DFT results

compound	case	theory	remark	result
α-quartz SiO2(10-10) with 7.6 vicinal silanols per nm²	ordered monolayer of the silanetriol C10H7F17O3Si (O-H* + R-Si(OH)3 → O-Si(OH)2R* + H2O, R = 1H,1H,2H,2H-perfluorodecyl), 3.82 molecules per nm², 1 per cell	rev-vdW-DF2	not checked against measurements; the silanes aren't cross-linked	energy change per molecule on reaction of the gas with the uncoated surface (negative if energy is released) -1.12 eV; monolayer formation energy per unit area from the uncoated surface and the gas (negative if favourable) -4.3 eV/nm²
clean monoclinic ZrO2(001)	ordered monolayer of the amine C12H27N (R-NH2 → RNH2*, R = dodecyl), 2.48 molecules/nm², 2 per cell	r2SCAN+rVV10 on rev-vdW-DF2 geometries	not checked against measurements; the surface may rebuild to a lower form; includes a rearrangement of the surface	energy change per molecule on reaction of the gas with the uncoated surface (negative if energy is released) -2.57 eV
pristine Al(111)	ordered monolayer of the alcohol C10H5F17O (R-OH → RO* + ½ H2, R = 1H,1H,2H,2H-perfluorodecyl), 2.9 molecules/nm², 1 per cell	r2SCAN+rVV10 on rev-vdW-DF2 geometries	not checked against measurements; a thicker slab binds a little more weakly	energy change per molecule on reaction of the gas with the uncoated surface (negative if energy is released) -1.77 eV
bare Cu(100)	ordered monolayer of the carboxylic acid C13H23F3O2 (R-COOH → RCOO* + ½ H2, R = 12,12,12-trifluorododecyl), 3.94 molecules per nm², 1 per cell	rev-vdW-DF2	not checked against measurements	energy change per molecule on reaction of the gas with the uncoated surface (negative if energy is released) -1.91 eV; monolayer formation energy per unit area from the uncoated surface and the gas (negative if favourable) -7.5 eV/nm²; work function of the bare surface 4.82 eV